HSE03 gives YIr [P63/mmc] (remark: doubtful: it relaxed to a cell whose proportions differ from the given one's by over 8%) a frequency of the lowest Γ-point optical mode (negative values denote imaginary frequencies) of 73.12 cm^-1.
r2SCAN predicts that rhombohedral Li3S3SeV [R3m] has a volume of 27 Å³/atom.
MS-B86bl predicts that trigonal Cd3Pt2 [P-3m1] has a volume of 20 Å³/atom.
r2SCAN gives orthorhombic Hf3O8Pb [Immm] (-2% biaxial strain in the (001) plane) a frequency of the lowest Γ-point optical mode (negative values denote imaginary frequencies) of 38.24 cm^-1, a mean high-frequency relative permittivity of 4.665 and a n_avg (long-wavelength limit, mean over directions) of 2.160.